Calculated properties

compound, space group, system, method, remark, result
"β-Si₃N₄(0001), surface coverage 6.0 NH₂ nm⁻² and 6.0 NH nm⁻²", -, "reaction N-H* + Sb(OEt)3 → N-Sb(OEt)2* + EtOH (first ligand exchange), 1.50 nm² cell", r2SCAN+rVV10, -, Bader atomic charge Q(N) of the reacting atom in the transition-state structure -1.68 e; Bader atomic charge Q(H) of the reacting atom in the transition-state structure 0.55 e; Bader atomic charge Q(Sb) of the reacting atom in the transition-state structure 1.85 e; Bader atomic charge Q(O) of the reacting atom in the transition-state structure -1.21 e
gallium antimonide GaSb, -, Ga-site Nb, r2SCAN+rVV10, -, "nearest-neighbour distance d_NN of Nb (neighbour: Sb), charge 0 2.73 angstrom; displacement of Nb from the lattice site in charge state 0 0.13 angstrom"
amorphous InGaZnO_x (In/Ga/Zn molar ratio 1/2/1), -, "Zn atom (bonded to 4 O at 1.95 to 2.06 Å), defect-free, quenched sample 8", DFT-r2SCAN, "such values missed their lab check; a learned potential made the glass; the sign means little, as η is near 1", ⁶⁷Zn C_Q -21.7 MHz; asymmetry parameter η of the electric field gradient tensor 0.91
"zinc and hafnium co-doped AlN, hexagonal BN-like polymorph with planarity enforced, 8.33% and 8.33% of cation sites respectively", -, "clamped to the wurtzite phase's (0001) plane at 0% biaxial strain, one quasi-random Al40Zn4Hf4N48 cell", DFT (LDA), not checked against measurements, a-axis lattice constant 3.143 angstrom; cell length c 4.471 angstrom
"H-ended Ge(111), one H bonded to each top-layer Ge atom", -, "reaction Ge-H* + AlMe3 → Ge-AlMe2* + CH4 (ligand exchange on a hydrogen-ended surface), 1.25 nm² cell", r2SCAN+rVV10, -, bond distance of the new Al-Ge bond in the product state 2.48 angstrom
tungsten nitride WN, "Pm3̄m, no. 221", "dissolved Ta, rich limits set by the pure elements or spontaneous vacancies, ignoring other compounds", PBEsol on r2SCAN geometries, not checked against measurements, "Q_int (equilibrium, W-rich, from the most stable site) 7.91 eV; Q_int (equilibrium, N-rich, from the most stable site) 8.99 eV"
layer of atomic N on the Si-terminated MnP-type RhSi(011) surface, -, "axes b < a < c, 5.1 N atoms/nm²", RPBE on rescaled rev-vdW-DF2 geometries, "the same calculation in rev-vdW-DF2 missed its lab check on pure metals; metastable, as a structure with another adatom moved lies lower", "per-N average adsorption energy relative to gaseous NH₃ minus 3/2 gaseous H₂, negative if exothermic 1.86 eV"
reaction CH₃OH* → CH₃* + OH* on Mo(110) precovered with 2.3 (EtCp) per nm², -, 1.75 nm² cell, harmonic transition-state theory on RPBE//rev-vdW-DF2, -, "log10 of the reverse reaction rate per site in s⁻¹ at unit coverages and 300 °C -7.6; log10 of the probability of reaction per impinging gas molecule at 300 °C, provided the layer does not block it -17.3"
short-circuited metal-ferroelectric-metal capacitor with (001)-oriented Pca21 Hf₀.₅Zr₀.₅O₂ and RuAl(110) electrodes, -, "8 cation planes thick, ordered alloy, CsCl-type RuAl strained to fit the film, abrupt single-domain model, polarization counted from cubic fluorite, with 1/2 O removed and 1/2 N added for each outermost cation at its top interface, at the top electrode", LDA on r2SCAN+rVV10 geometries, the same calculation in r2SCAN+rVV10 missed its lab check; includes any change in the interface's bonding, electron barrier change ΔΦ_n upon polarization switching (away from the electrode minus toward it) -0.03 eV
Al(N(CH3)2)(C2H5)2 adsorbed on Al-terminated D023-ZrAl3(110), -, -, detailed balance with unit sticking on rev-vdW-DF2, "this method missed its lab check on binding energies; some starts fell apart, so it may be short-lived", log10(k_des/s⁻¹) at 200 °C -2.3; log10(k_des/s⁻¹) at 300 °C 1.5; log10(k_des/s⁻¹) at 400 °C 4.2
wurtzite AlN(0001) capacitor with short-circuited Pt(111) electrodes, -, "8 cation planes thick, fcc Pt strained to fit the film, abrupt single-domain model, with 1 N added for each outermost cation at its top interface, polarized away from the top interface, at the interface that the polarization points toward", r2SCAN+rVV10, not checked against measurements; an electrode reconstructed, "height of the first electrode layer above the film's outermost cations 2.36 angstrom; rumpling of the electrode's first atomic plane 0.11 angstrom; areal Bader charge density of the nearer half of the electrode -6.76 e/nm²; avg. Bader charge, outermost film N -2.35 e; maximum height of the film's N atoms above its outermost cation plane -0.61 angstrom"
monoclinic HfO₂, "P2₁/c, no. 14", "Al–Ta complex (Al_Hf–Ta_Hf), charge -1, spin 1/2, about C1 symmetry, nucleus: O with 1 Ta at 2.03 Å and 2 Hf at 2.08 to 2.09 Å, 2.03 Å from the atom with the most spin", r2SCAN on HSE06 geometries, in a test radical the isotropic part was over 25% off the all-electron value, a_iso(¹⁷O) -0.52 MHz; ¹⁷O anisotropic HFCC A_aniso (A∥ = A_iso + 2A_aniso) -4.41 MHz
interstitial H near the interface of Al2SiO5 on GaN(0001), -, "0.3 Å into the GaN from interface 2, the N face, (000-1), of GaN against Al2SiO5, bonded to 1 N at charge +1, bonded to 1 Si at charge -1", HISS, one site in one model; shallow levels aren't counted, "stable defect charge at E_F − E_V = 0, with E_V that of GaN 1 e; equilibrium charge state with E_F at the conduction band edge of GaN -1 e"
alpha-quartz SiO2, P3221, "Ga on Si's site next to Mg on Si's site, charge 0, spin 1/2, about C1 symmetry, nucleus: Si with 4 O at 1.56 to 1.66 Å, 4.26 Å from the atom with the most spin", DD-PBE0 on HSE06 geometries, the isotropic part lacks core polarization, ²⁹Si isotropic hyperfine coupling constant -0.48 MHz; axial spin-dipolar term b of the ²⁹Si A-tensor (A∥ = a_iso + 2b) -0.25 MHz
bixbyite In₂O₃, "Ia3̄, no. 206", "O-site As, net spin 0 μB at charge +5 and 1 μB at charge +4, in a metastable form at charge +5", DFT-r2SCAN, "it has rearranged away from the named sites; one charge is never the lowest (negative U); an unsure charge correction; one vibration describes it poorly; the host also self-traps holes; such barriers missed their lab check, and real ones can be far lower", classical hole capture barrier at charge +4 from the configuration coordinate diagram 0.25 eV
aqueous H₂F₃⁻ etch step that breaks the Si-O bond of Si(OH)₃-OB(OH)₃⁻ (borosilicate glass model cluster), -, "3 further explicit waters, etchant at 1 mol/L, associative path", LC-ωPBE-D3(BJ)/SMD//B3LYP-D4, this method missed its lab check; continuum solvation is poor at so high a charge, ΔG(separated reactants → product complex) at 25 °C -2.0 kJ/mol